Calculated properties

crystal & symmetry & case & functional & remark & electronic density of states near the Fermi level (within about 0.4 eV) [states/eV per atom] \\
\hline
Li$_2$CuP & P6$_3$/mmc & substitutional Mg on the Li site, 1 in 16 & r2SCAN & - & 0.070 \\
Pt$_5$PdSi$_3$ & C2 & substitutional Au on the Pd site, 1 in 4 & PBE & - & 0.280 \\
CoNiSi4 & R-3m & As substituting for Si (4-fold site), 1 in 16 & PBEsol & - & 0.221 \\
Ge$_4$SiC & P3m1 & neutral Si-on-C antisite, 24-atom cell & GFN1-xTB (tight binding) & - & 0.263 \\
Mo$_3$WTe$_8$ & - & atomically thin sheet & revPBE & - & 0.270 \\
PdSe$_2$ & Pa$\bar{3}$ & substitutional As on the Se site, 12.5% As & PBE & - & 0.520 \\
NbWS$_2$Te$_2$ & P3m1 & substitutional Ta on the Nb site, 25% Ta & vdW-DF-cx & doubtful: the cells may differ in a second way, such as a distortion that only some of them made, so their differences needn't come from the stated change & 0.431 \\
La$_2$Pd$_2$ZnSn & Pc & - & r2SCAN & - & 0.623 \\